DFT results

[r2SCAN+rVV10//rev-vdW-DF2] SiH on Co/Si-terminated CoSi(100) (remark: the same calculation in rev-vdW-DF2 missed its lab check; the slab's lower magnetic state isn't used): reaction energy of formation from gaseous SiH4 and gaseous H2 = -0.50 eV
[r2SCAN+rVV10] GaN(10-10) with one NH2 on each top Ga and one H on each top N, with adsorbed SiCl4, intact molecule, surface coverage 1.01 nm^-2 (remark: at best metastable, as a reacted form is lower in r2SCAN+rVV10): Q_Bader(adsorbate), net = -0.06 e, VL shift upon adsorption = 2.26 eV